Simulation summary

We ran r2SCAN molecular dynamics on the recoil ejection of HfS from the surface of initially bare monoclinic HfO2(-111), then modified (O replaced by S: 5.3 per nm²) (kick along the outward normal to the group HfS as a whole with ligands that it shared with its neighbours, which has 3 Hf-O, 2 Hf-S and 1 S-Hf bonds to the surface and whose Hf lies 1.44 Å below the highest atom, 1.31 nm² cell at 0 K, one trajectory after a recoil of 19.02 eV, the departing fragment being the kicked atoms with any ligands that hung on them, less any that have broken away) (remark: may be off, as the trajectory didn't conserve energy well) and found that its E⊥ of the departing fragment at 111.06 fs is 5.53 eV, its E⊥ of the departing fragment at 135.06 fs is 3.66 eV, its E⊥ of the departing fragment at 168.06 fs is 1.74 eV, its E⊥ of the departing fragment at 216.06 fs is 0.69 eV, its E⊥ of the departing fragment at 274.77 fs is 0.94 eV and its E⊥ of the departing fragment at 334.42 fs is 0.56 eV.